With HSE, we obtain for the $\mathrm{Ge_{Zr}}$-$\mathrm{Nb_{Zr}}$ associate in baddeleyite (zirconia) (charge 0, spin 1/2, about C1 symmetry, nucleus: O with 1 Nb at 2.07 Å and 2 Zr at 2.11 to 2.20 Å, 2.6 Å from the atom with the most spin) (remark: this charge is never the stable one) an isotropic ¹⁷O hyperfine coupling a of -49.9 MHz, an axial ¹⁷O hyperfine coupling b (A∥ = a + 2b) of -6.77 MHz, a quadrupole coupling eQVzz/h of ¹⁷O of -1.50 MHz, a field-gradient asymmetry η of 0.15, a net spin on the atom (in its Voronoi cell) of 0.058 electrons and a net s spin on the atom (in its PAW sphere) of 0.006 electrons.
Calculations on $\mathrm{Ca_{Sn}}$ in rutile tin dioxide (space group P4$_2$/mnm) (charge -1, spin 1/2, about Cs symmetry, nucleus: O with 3 Sn at 2.07 to 2.10 Å, 2.84 Å from the atom with the most spin, mean of 2 alike) with PBEsol on HSE06 geometries yield an isotropic ¹⁷O hyperfine coupling a of -0.67 MHz, an axial ¹⁷O hyperfine coupling b (A∥ = a + 2b) of -6.20 MHz, a quadrupole coupling eQVzz/h of ¹⁷O of 5.74 MHz and a net spin on the atom (in its Voronoi cell) of 0.038 electrons.
Calculations on the $\mathrm{Ge_{Si}}$-$\mathrm{K_{i}}$ associate in α-quartz silica (charge 0, spin 1/2, about C1 symmetry, nucleus: O with 2 Si at 1.60 to 1.63 Å, 4.32 Å from the atom with the most spin) with r2SCAN on HSE06 geometries (remark: this charge is never the stable one; in a test radical the isotropic part was over 25% off the all-electron value) yield an isotropic ¹⁷O hyperfine coupling a of -6.47 MHz and an axial ¹⁷O hyperfine coupling b (A∥ = a + 2b) of -2.00 MHz.
Calculations on the $\mathrm{Li_{Zn}}$-$\mathrm{Na_{Zn}}$ associate in wurtzite zinc oxide (charge -1, spin 1/2, about C1 symmetry, nucleus: O with 2 Zn at 1.99 to 2.01 Å, 1 Li at 2.04 Å and 1 Na at 2.28 Å, with the most spin) with HSE yield an isotropic ¹⁷O hyperfine coupling a of -48.4 MHz, an axial ¹⁷O hyperfine coupling b (A∥ = a + 2b) of -125 MHz, a quadrupole coupling eQVzz/h of ¹⁷O of -14.3 MHz, a field-gradient asymmetry η of 0.24, a net spin on the atom (in its Voronoi cell) of 0.847 electrons and a net s spin on the atom (in its PAW sphere) of 0.012 electrons.
Calculations on Y on Ge's site in alpha-quartz GeO2 (space group P3121) (charge +2, spin 3/2, about C1 symmetry, nucleus: O with 1 Ge at 1.79 Å, with the most spin) with r2SCAN on HSE06 geometries (remark: a lower, rearranged state exists; a state with opposed spins is lower; the ground state is unsure; in a test radical the isotropic part was over 25% off the all-electron value) yield an isotropic ¹⁷O hyperfine coupling a of -34.2 MHz and an axial ¹⁷O hyperfine coupling b (A∥ = a + 2b) of -43.8 MHz.
Calculations on the $\mathrm{F_{O}}$-$\mathrm{Lu_{Hf}}$ associate in monoclinic hafnium oxide (space group P2$_1$/c) (charge +1, spin 1/2, on the O site with 3 Hf at a mean 2.08 Å, about C1 symmetry, nucleus: O with 3 Hf at 2.04 to 2.16 Å, 2.83 Å from the atom with the most spin) with r2SCAN on HSE06 geometries (remark: in a test radical the isotropic part was over 25% off the all-electron value) yield an isotropic ¹⁷O hyperfine coupling a of -7.92 MHz and an axial ¹⁷O hyperfine coupling b (A∥ = a + 2b) of -8.26 MHz.
Calculations on $\mathrm{Co_{Ti}}$ in anatase (titanium dioxide) (charge +1, spin 1, about Cs symmetry, nucleus: O with 1 Co at 1.77 Å and 2 Ti at 2.01 Å, 1.77 Å from the atom with the most spin) with PBEsol on HSE06 geometries (remark: a lower, rearranged state exists; another electronic state than HSE06's) yield an isotropic ¹⁷O hyperfine coupling a of -4.47 MHz, an axial ¹⁷O hyperfine coupling b (A∥ = a + 2b) of -14.5 MHz, a quadrupole coupling eQVzz/h of ¹⁷O of -4.39 MHz and a net spin on the atom (in its Voronoi cell) of 0.160 electrons.
With r2SCAN on HSE06 geometries, we obtain for $\mathrm{Sb_{Hf}}$ in HZO (space group Pc) (polar orthorhombic phase, Hf and Zr in alternate (001) planes, charge 0, spin 1/2, about C1 symmetry, nucleus: O with 1 Sb at 2.04 Å, 1 Hf at 2.13 Å and 1 Zr at 2.17 Å, 2.04 Å from the atom with the most spin) (remark: this charge is never the stable one; in a test radical the isotropic part was over 25% off the all-electron value) an isotropic ¹⁷O hyperfine coupling a of -89.1 MHz and an axial ¹⁷O hyperfine coupling b (A∥ = a + 2b) of -21.0 MHz.
With DD-PBE0 on HSE06 geometries, we obtain for the $\mathrm{Al_{Y}}$-$\mathrm{Ca_{Y}}$ associate in cubic yttrium oxide (space group Ia$\bar{3}$) (charge 0, spin 1/2, on the Y site with 6 O at a mean 2.28 Å and the Y site with 6 O at a mean 2.28 Å, about C1 symmetry, nucleus: O with 4 Y at 2.23 to 2.35 Å, 2.81 Å from the atom with the most spin) (remark: a lower, rearranged state exists) an isotropic ¹⁷O hyperfine coupling a of -10.3 MHz, an axial ¹⁷O hyperfine coupling b (A∥ = a + 2b) of -7.56 MHz, a quadrupole coupling eQVzz/h of ¹⁷O of 0.86 MHz and a net spin on the atom (in its Voronoi cell) of 0.041 electrons.
With PBEsol on HSE06 geometries, we obtain for the $\mathrm{Sc_{Mg}}$-$\mathrm{Sc_{Mg}}$ associate in rock-salt magnesium oxide (charge 0, spin 1, about D2h symmetry, nucleus: O with 6 Mg at 2.08 to 2.11 Å, 4.7 Å from the atom with the most spin, mean of 2 alike) an isotropic ¹⁷O hyperfine coupling a of -2.77 MHz, an axial ¹⁷O hyperfine coupling b (A∥ = a + 2b) of -0.12 MHz, a quadrupole coupling eQVzz/h of ¹⁷O of 0.53 MHz and a net spin on the atom (in its Voronoi cell) of 0.002 electrons.
With r2SCAN on HSE06 geometries, we obtain for Fe on Ga's site next to In on Ga's site in beta-Ga2O3 (space group C2/m) (charge +1, spin 2, on the Ga site with 6 O at a mean 2.00 Å and the Ga site with 6 O at a mean 2.00 Å, about C1 symmetry, nucleus: O with 1 Fe at 1.82 Å, 1 Ga at 1.89 Å and 1 In at 2.17 Å, 1.82 Å from the atom with the most spin) (remark: the ground state is unsure; in a test radical the isotropic part was over 25% off the all-electron value) an isotropic ¹⁷O hyperfine coupling a of -8.69 MHz and an axial ¹⁷O hyperfine coupling b (A∥ = a + 2b) of 3.89 MHz.
With r2SCAN on HSE06 geometries, we obtain for Y on Zr's site next to interstitial H in ZrSiO4 (space group I41/amd) (charge -1, spin 1/2, about C1 symmetry, nucleus: O with 1 Si at 1.61 Å and 2 Zr at 2.20 to 2.22 Å, 2.22 Å from the atom with the most spin) (remark: this charge is never the stable one; in a test radical the isotropic part was over 25% off the all-electron value) an isotropic ¹⁷O hyperfine coupling a of 2.44 MHz and an axial ¹⁷O hyperfine coupling b (A∥ = a + 2b) of -0.91 MHz.
Calculations on $\mathrm{Bi_{Hf}}$ in hafnon (hafnium silicate) (charge 0, spin 1/2, about D2d symmetry, nucleus: O with 1 Si at 1.63 Å, 1 Hf at 2.12 Å and 1 Bi at 2.35 Å, 2.35 Å from the atom with the most spin, mean of 4 alike) with r2SCAN on HSE06 geometries (remark: in a test radical the isotropic part was over 25% off the all-electron value) yield an isotropic ¹⁷O hyperfine coupling a of -15.4 MHz and an axial ¹⁷O hyperfine coupling b (A∥ = a + 2b) of -10.5 MHz.
With r2SCAN on HSE06 geometries, we obtain for the $\mathrm{Y_{Al}}$-$\mathrm{Zn_{Al}}$ associate in corundum (alumina) (charge +1, spin 1, about C1 symmetry, nucleus: O with 2 Al at 1.89 to 1.91 Å, 1 Zn at 2.05 Å and 1 Y at 2.12 Å, 2.61 Å from the atom with the most spin) (remark: in a test radical the isotropic part was over 25% off the all-electron value) an isotropic ¹⁷O hyperfine coupling a of -35.2 MHz and an axial ¹⁷O hyperfine coupling b (A∥ = a + 2b) of -18.3 MHz.